Formula, Symmetry, System, Theory, Remark, Result
rock salt ZnO with Li on 4.17% of the cation sites and Al on 4.17% of the cation sites, -, "stress-free, one quasi-random Zn44Li2Al2O48 cell", HSE06 on r²SCAN+rVV10 geometries, this method missed its lab check, calculated Eg (counting any defect levels) 2.9 eV
gas-phase dissociative electron attachment e⁻ + MgCp(NCO) → MgCp⁻ + NCO, -, -, CCSD(T)//ωB97X-D3(BJ), not checked against measurements, thermochemical reaction threshold ΔE(0 K) 3.99 eV
the aqueous cleavage of the Si-Si bond of SiH(SiH3)(OH)-SiH3 (a cluster model of silicon) by NH2O⁻, -, "3 further explicit waters, etchant at 1 mol/L, associative path", ωB97M-V/SMD//B3LYP-D4, this method missed its lab check, "free energy of activation ΔG_act (25 °C, max. rise from reactants or any prior minimum) 28.0 kJ/mol; common logarithm of the transition-state theory (TST) rate per bond per second in 1 molar etchant at 25 °C 7.9"
HfC, "Fm-3m, no. 225", "vacancy-assisted Mn migration, substitutional on the Hf site, paired with V_Hf", optB86b-vdW on r²SCAN geometries, the same calculation in r2SCAN missed its lab check; a lower path may be missing, activation energy of diffusion at a fixed vacancy concentration 3.80 eV
the reaction CH2CCH(CH2)O* + O* → CH2CH(O)CCH* + OH* on Rh(100), -, -, rev-vdW-DF2, "a lower path, on which other bonds change too, may exist", "C-H separation at the saddle point for the dissociating bond 1.36 Å; hydrogen-oxygen distance in the activated complex (bond being formed) 1.27 Å; transition-state imaginary-mode wavenumber with immobile slab atoms, sign dropped 1510 cm⁻¹; net atomic Bader charges summed over the adsorbate in the transition state -1.42 e; zero-point energy correction to the forward activation energy -0.11 eV"
GaMe3 adsorbed on amorphous Si3N4 with 4.3 F and 4.3 NH per nm², -, "molecular adsorption, coverage 0.86 nm⁻²", r²SCAN+rVV10, "one small patch, and a learned potential made the glass; the surface is metastable, as it has a lower form", net Bader charge of the adsorbate -0.05 e; vacuum level shift ΔE_vac due to adsorption 0.65 eV
"GeH4 on hydroxyl-covered wurtzite ZnO (10-10) with μ1-OH, bridging OH and H2O densities of 3.0, 3.0 and 3.0 nm⁻², respectively", -, "molecular adsorption, coverage 0.75 nm⁻²", ωB97M-V//r²SCAN+rVV10, not checked against measurements, "energy of adsorption, negative when adsorption is favorable -0.32 eV"
clean AlN(000-1)-2×2 with Al adatoms, -, "reaction GeH4(g) → GeH3* + H* (dissociative adsorption; GeH3 goes to the Al adatom and H to the N rest atom) at an adatom and the nearest rest atom (bare Al and bare N), 1.00 nm² cell", rev-vdW-DF2//r²SCAN+rVV10, not checked against measurements, "ΔE_ads before reaction (negative if bound) -0.52 eV; reaction energy for the lowest-energy site found, from separated reactants to product -2.71 eV"
monoclinic ZrO2, P21/c, "Ge on Zr's site next to Ti on Zr's site, charge +1, spin 1/2, about C1 symmetry, nucleus: O with 1 Ti at 1.91 Å and 2 Zr at 2.11 to 2.14 Å, 2.57 Å from the atom with the most spin", HSE06, "a lower, rearranged state exists", p-orbital spin population in the atom's PAW sphere 0.015 electrons
hexagonal La2O3, P-3m1, "Y on La's site next to a vacancy of O, charge -1, spin 1/2, on the O site with 6 La at a mean 2.73 Å, about C1 symmetry", r²SCAN on HSE06 geometries, this charge is never the stable one; the defect's images may have set the spin's place, integrated spin density summed over all La sites 0.46 electrons; integrated spin density summed over all O sites 0.46 electrons; integrated spin density summed over all Y sites 0.07 electrons
TaN(001)/m-HfO2(001)/TaN(001) stack, -, Ta atom (bonded to 5 N at 2.06 to 2.38 Å; 2.1 Å from the defect's centre; in the electrode's outer plane) at an O vacancy (1.9 Å into the monoclinic HfO2(001) from the electrode's outer plane) in a stack, LAK ΔSCF on r²SCAN geometries, "atoms' shifts narrowly missed their lab check; one small model of the interface; the stack has a lower, rebuilt form; atoms move off their sites", "Ta 4f BE shift vs. TaF5(g) (solid from EF, gas from E_vac) -11.86 eV; Ta 4f core-level shift (CLS) referenced to the mean binding energy within the electrode in the absence of the defect 0.01 eV"
InAs(110) clean surface, -, "reaction NH3(g) → NH2* + H* (dissociative adsorption; NH2 goes to the In atom and H to the As atom) at two bonded surface atoms (bare In and bare As), slab model with a 1.57 nm² lateral cell", RPBE//r²SCAN+rVV10, not checked against measurements, "ΔE_ads before reaction (negative if bound) -0.62 eV; energy of reaction, from isolated reactants to product 1.00 eV"
bare β-Ga2O3(010), -, "ordered monolayer of the phosphonic acid C12H27O3P (R-PO(OH)2 → RPO3H* + H*, R = dodecyl, H* on a surface anion), 2.91 molecules per nm², 2 per cell", rev-vdW-DF2, "this kind of calculation missed its lab check; protons moved, so the layer isn't quite the equation's product; includes a rearrangement of the surface", "d_SAM (top uncoated-surface atom to top adsorbate atom, excl. H) 10.4 Å"
CH3CH2O on the (110) surface of molybdenum precovered with 5.3 iodine atoms per nm², -, slab area 1.12 × 10⁻¹⁴ cm² per cell, rev-vdW-DF2, "the layer rearranges into a higher form than its reference, and a lower one may exist", minimum bond length from adsorbed-species oxygen to surface molybdenum 2.11 Å; C-H bond length of the adsorbed species 1.10 Å; C-C bond length of the adsorbed species 1.50 Å; C-O bond length of the adsorbed species 1.46 Å
the gas-phase protolysis SiH(N(CH3)2)3 + HI → SiI(N(CH3)2)3 + H2, -, -, ωB97M-V//ωB97X-D3(BJ), -, ΔrH(298 K) -90.1 kJ/mol; ΔGr at 1 bar and 100 °C -81.0 kJ/mol; ΔGr at 1 bar and 200 °C -78.6 kJ/mol; ΔGr at 1 bar and 300 °C -76.4 kJ/mol; ΔGr at 1 bar and 400 °C -74.4 kJ/mol
gaseous TeCl(OMe), -, name: chloro(methoxo)tellurium, binary-encounter-Bethe (BEB) theory on G0W0 levels//ωB97X-D3(BJ), this method missed its lab check, maximum total electron-impact ionization cross section 13.3 Å²
sapphire (Al2O3), -, "interstitial H paired with substitutional C on the O site (H_i–C_O), N↑ − N↓ equivalent to 0 μB at q = +3 and 1 μB at q = +2, higher-lying local minimum at q = +2", DD-r²SCAN + one-dimensional multiphonon theory with HSE06 coupling, "it has rearranged away from the named sites; one charge is never the lowest (negative U); the carrier changes its orbital on the way; one vibration describes it poorly; other routes probably dominate; the repulsion is overstated; such values missed their lab check badly, and real capture can be far faster", "hole trapping cross-section at 300 K, direct multiphonon mechanism, trap charge +2 before capture 2.4e-23 cm²"
reaction Co(iPr-amd)2(g) + 2 SiH3N(CH3)2(g) → CoSi2(s) + 4 CH2CNCCH(g) + 2 CH3NCH2(g) + 15 H2(g), -, "iPr-amd: N,N'-diisopropylacetamidinate", rev-vdW-DF2, "this method missed its lab check, putting depositions too far uphill", "ΔEel for the reaction 23.40 eV; free energy change of the reaction at 200 °C, 1 bar of each gas 7.87 eV; free energy change of the reaction at 300 °C, 1 bar of each gas 5.33 eV; free energy change of the reaction at 400 °C, 1 bar of each gas 2.75 eV"
baddeleyite-type HfO2, -, "substitutional Y on the Hf site paired with substitutional S on the O site (Y_Hf–S_O), charge 0, spin 1/2, on the O site with 3 Hf at a mean 2.08 Å, about C1 symmetry, nucleus: Hf with 6 O at 2.05 to 2.24 Å and 1 S at 2.44 Å, 2.44 Å from the atom with the most spin", HSE06, this charge is never the stable one; the isotropic part lacks core polarization, ¹⁷⁷Hf A-tensor eigenvalue of smallest magnitude 3.65 MHz; hafnium-177 hyperfine interaction tensor eigenvalue with the middle absolute value 4.37 MHz; ¹⁷⁷Hf A-tensor eigenvalue of largest magnitude 12.6 MHz
amorphous In-Ga-Zn oxide (In:Ga:Zn = 3:1:1), -, metal with a share of the trapped electrons at an O vacancy holding one H (charge -1; with two electrons trapped on metals), LAK ΔSCF on r²SCAN geometries, not checked against measurements; a learned potential made the glass; most sites may ionize in a larger cell; some sites aren't minima in HSE06; some sites include a lasting rearrangement of the glass; most sites are probably less stable than at charge +1, "Ga 2p binding energy shift scatter (1σ, 14 sites where the selected atom is Ga) 0.33 eV"
HBr attack on an Al(OH)2(H2O)-AsH2 cluster representing AlAs with Al–As bond rupture in aqueous medium, -, "3 extra explicit H2O, [etchant] = 1 M (pre-associated), not the lowest path found, metal first coordinates the incoming group", LC-ωPBE-D3(BJ)/SMD//B3LYP-D4, "this method missed its lab check; the metal has fewer neighbors than in many solids, so may react far more easily than its film; the metal may hold too few waters; ωB97M-V's barriers on metals are below measured ones", "free energy of activation ΔG_act (25 °C, max. rise from reactants or any prior minimum) 40.1 kJ/mol"
Ti on Si's site near the interface of pseudomorphic Si0.75Ge0.25 on Si(001), -, "2.0 Å on the Si side of interface 1, site bonded to 4 Si atoms", r2SCAN, one site in one model, energy of the 0/-1 transition level relative to the valence-band edge of Si0.75Ge0.25 0.50 eV
zinc-blende BN, -, "interstitial H paired with a vacancy on the B sublattice (H_i–V_B), charge 0, spin 1, about C3v symmetry, nucleus: N with 4 B at 1.56 to 1.58 Å, 2.45 Å from the atom with the most spin, mean of 3 alike", r²SCAN on HSE06 geometries, in a test radical the isotropic part was over 25% off the all-electron value, ¹⁴N Fermi contact hyperfine constant 3.05 MHz; dipolar hyperfine coupling T of ¹⁴N (A∥ = A_iso + 2T) 1.19 MHz
amorphous SiO2 with 4.1 OH per nm², -, "band of the Si-O stretch of O bonded to Hf and Si (the higher in wavenumber of 2 such; one mode per cell) at the reacting site before the step O-H* + (O)2Hf(C5H5)(NMe2)* → (O)3Hf(C5H5)* + HNMe2 (earlier: HfCp(NMe2)3 binds at O-H and loses NMe2 as HNMe2, then the grafted group loses NMe2 as HNMe2 to another O-H), 1.5 nm² cell", rev-vdW-DF2, "one small patch, and a learned potential made the glass", mean length of the bonds involved in the stretch 1.621 Å
amorphous Ga-Zn-O with Ga:Zn = 2:1, -, "O atom (bonded to 1 Ga and 2 Zn; 3.51 Å from the defect) at interstitial H (charge -1; as a hydroxyl; nearest metals Ga at 2.4 Å, Zn at 2.5 Å, Zn at 3.1 Å, Ga at 3.1 Å and Zn at 3.2 Å)", HSE06 on r²SCAN geometries, such values missed their lab check; a learned potential made the glass; it may ionize in a larger cell; metals trap two of the electrons, C_Q(¹⁷O) -4.75 MHz
ZrN, "Fm-3m, no. 225", "Cd in solid solution, Δμi ≤ 0 and vacancy E_f ≥ 0 as the only bounds on the rich limits, no limits from other compounds", PBEsol on r²SCAN geometries, the same calculation in r2SCAN missed its lab check, "equilibrium activation energy for diffusion by the Zr vacancy mechanism, relative to its most stable site (Zr-rich limit) 7.01 eV; activation energy for N-vacancy-mediated diffusion at equilibrium under Zr-rich conditions, referenced to the most stable site 4.94 eV; activation energy for Zr-vacancy-mediated diffusion at equilibrium under N-rich conditions, referenced to the most stable site 4.04 eV; equilibrium activation energy for diffusion by the N vacancy mechanism, relative to its most stable site (N-rich limit) 13.86 eV"
an α-In2Se3-type monolayer of GaInTe3 (Te-Ga-Te-In-Te from the bottom), -, "the polar form is the one with its fourfold metal below, in a form with sixfold metals and the middle anion centred (AbCaB), on its own relaxed lattice", r2SCAN, "not checked against measurements; the gap closes away from the polar form, so it's sensitive to the k-mesh", energy relative to the polar form 497.89 meV per 5-atom cell
F_O in amorphous In-Ga-Zn-O (In:Ga:Zn = 5:1:6), -, O site originally coordinated by Ga (1.84 Å) and two In (2.06 and 2.16 Å), HSE06, a learned potential made the glass; not checked against measurements; one site in one model; includes a lasting rearrangement of the glass, "Fermi level, counted upwards from the conduction band minimum, at which the ion takes two electrons and parts into a neutral O vacancy and a distant ion (charge +1) 0.32 eV"
"In-Ga-Zn oxide (amorphous, 4:1:1 metal atomic ratio)", -, "O atom (bonded to 2 In and 2 Ga; 2.70 Å from the defect) at an O vacancy holding two H (charge 0; as two H on metals; the missing O was bonded to 4 In; nearest metals In at 2.1 Å, In at 2.2 Å, In at 2.3 Å, In at 2.4 Å and Ga at 3.2 Å)", HSE06 on r²SCAN geometries, such values missed their lab check; a learned potential made the glass, C_Q(¹⁷O) 4.33 MHz
diamond (C), -, "substitutional S impurity paired with a substitutional S impurity (S_C–S_C), charge +1, spin 1/2, about C2h symmetry, nucleus: C with 4 C at 1.52 to 1.55 Å, 3.91 Å from the atom with the most spin, mean of 4 alike", r²SCAN on HSE06 geometries, -, integrated spin magnetization in the atom's Voronoi volume 0.007 electrons
β-ZrF4(100) with one added ZrF4 unit, -, "reaction Zr* + CO(g) → Zr(CO)* at the added Zr atom (originally bonded to 6 F), periodic surface cell, 1.54 nm² in area", HSE06-D3(BJ)//r²SCAN+rVV10, not checked against measurements, energy of reaction for ligand uptake -0.48 eV
gaseous ScCp2H, -, name: bis(cyclopentadienyl)hydridoscandium, binary-encounter-Bethe (BEB) theory on Hartree-Fock orbitals with an ωB97M-V threshold, not checked against measurements, electron-impact TICS at 70 eV 25.6 Å²; electron-impact TICS at 100 eV 24.7 Å²; electron-impact TICS at 200 eV 19.5 Å²; electron-impact TICS at 500 eV 11.4 Å²; electron-impact TICS at 1000 eV 6.89 Å²